ScZr2Co9 (space group No. 166) by r²SCAN with spin–orbit coupling → MAE/V 1.44 MJ/m³, anisotropy energy E_ani 0.16 meV per magnetic atom, μ₀H_a 4.4 T, magnetic hardness parameter κ 1.62, theoretical limit of the magnetic energy product (BH)_max 137 kJ/m³
Co4B6O13 (space group No. 217), 300 K by r²SCAN+U → frequency at 50% cumulative lattice thermal conductivity 77 cm⁻¹, frequency at 90% cumulative lattice thermal conductivity 156 cm⁻¹
amorphous Ge28Sn11Te61 by r²SCAN with HSE06's shift (remark: a learned potential made the glass; this method failed a lab check: Tauc gap, between like materials) → calculated E_Tauc 0.324 eV
PdB2O4 (space group No. 122) by DFT (r2SCAN) → e⁻ polaron eff. mass 1.9 mₑ
CaHfIr2Al (space group No. 119), Mössbauer hyperfine parameters of 193Ir by DFT (r2SCAN) → ΔEQ(Ir) -3.47 mm/s, EFG tensor eigenvalue Vzz for Ir -21.3 ×10²¹ V/m², EFG asymmetry parameter η at the Ir site 0.58
Rb2CoTe3O12 (space group R-3m) by DFT (r2SCAN) → Te 5p PDOS per atom integrated over occupied states 1.3, barycentre of the filled part of the Te 5p band referenced to the valence band edge Ev -6.40 eV, O 2p PDOS per atom integrated over occupied states 5.0, barycentre of the filled part of the O 2p band referenced to the valence band edge Ev -3.13 eV
HgHfS2 (space group No. 160) by r²SCAN+rVV10 → EFG tensor eigenvalue Vzz for Hg 4.04 ×10²¹ V/m², EFG asymmetry parameter η at the Hg site 0.00, absolute value of the nuclear quadrupole coupling constant of mercury 37.8 MHz, maximum mercury nuclear quadrupole resonance (NQR) frequency 18.9 MHz, EFG tensor eigenvalue Vzz for Hf -2.56 ×10²¹ V/m²
KGeVTe3 (space group No. 11) by r²SCAN with spin–orbit coupling → V orbital magnetic moment (spin quantization axis along [−0.03 0 1]) -0.004 μB
Ba4Ti2IrO10 (space group No. 64) by DFT (r2SCAN) → EFG tensor eigenvalue Vzz for Ir -29.3 ×10²¹ V/m², EFG asymmetry parameter η at the Ir site 0.73
Ca2CuRhN2 (space group No. 47) by DFT (r2SCAN) → luminous transmittance of a 10 nm thick film 52 %
SnHPO4 (space group No. 14), substitutional N on the O site (NO), 4e (0.49, 0.08, 0.77), μi from equilibrium with the host's decomposition phases by r²SCAN+rVV10 with HSE06 band edges (remark: further charges may be stable) → defect formation energy at mid-gap 1.02 eV
Na2SrHgSb2 (space group No. 26) by r²SCAN+rVV10 → EFG tensor eigenvalue Vzz for Hg 12.8 ×10²¹ V/m², EFG asymmetry parameter η at the Hg site 0.99